Simulation summary

Compound  Space group  System  observed  Functional  Remark  Result
WRu4NiAl2  R-3m  -  -  DFT (PBEsol)  -  volume 13.3 Å3/atom
87R-SiC  R3m  -1.5% uniaxial strain along [1-100]  -  DFT (PBEsol)  -  elastic strain energy 3.408 meV per atom; applied uniaxial stress (σ > 0 for tension) -7.055 GPa
LaLu2TaO7  Cmcm  -  -  SCAN+rVV10  doubtful  electron effective mass m* 1.12 m_0
GdIn2  P6/mmm  -  -  r2SCAN meta-GGA  -  volume 25.6 Å3/atom
KMgCuO2  P2/c  -  -  HLE16  -  computed minimum direct band gap 2.772 eV
CoPtCu6  P-6m2  -  -  HSE06 hybrid DFT  -  density of states within about 0.2 eV of the Fermi energy 0.222 states/eV per atom; spin polarization near the Fermi level -7.17 %; maximum local spin moment 2.051 Bohr magnetons
Mo2ZnN  P63/mmc  -  -  DFT (PBEsol)  -  compression modulus 236 GPa
Zr6C2N  P-31m  -  -  HSE06 hybrid DFT  -  heat of formation -0.92 eV atom⁻¹
Hf3VN  Pm-3m  on the lattice of Hf3TaN  -  HSE06 hybrid DFT  -  maximum local spin moment 2.166 Bohr magnetons
C6H2Br4  P21/c  -  -  HSE06+D3(BJ)  -  computed Eg 4.46 eV
KSnAs  P63mc  +2% biaxial strain in the (10-10) plane  -  DFT (PBEsol)  -  directional harmonic mean hole mass ⟨1/mh*⟩⁻¹ 0.333 m_0; elastic strain energy 3.972 meV per atom; direction-averaged in-plane stress σip (positive for tension) 1.020 GPa
Al2Te2ClBr  Cm  -  -  r2SCAN+D3(BJ)  -  computed Eg 2.60 eV
Pb3CdTe4  P-43m  -  -  SevenNet-l3i5 (machine-learned potential)  -  c11 29.89 GPa; c12 25.69 GPa; c44 -7.59 GPa
selenium(IV) oxide  Pmc21  -1.5% biaxial strain in the (100) plane  unstrained SeO2 (P42/mbc): refractive index = 1.76 (at 589 nm)  TASK  -  threshold energy for strong absorption (10 per micrometer) 5.111 eV; R(589 nm) 10.54 %; real refractive index (589 nm) 1.961; imaginary refractive index (589 nm) 0.000; real refractive index (193 nm) 2.231; imaginary refractive index (193 nm) 1.082
PoSe2  R-3m  -  -  r2SCAN+rVV10  -  min. optical phonon freq. at Γ (imag. as negative) 16.44 cm-1
Cs3RbK2Bi2  P3m1  -  -  HSE06 hybrid DFT  -  computed Eg 0.40 eV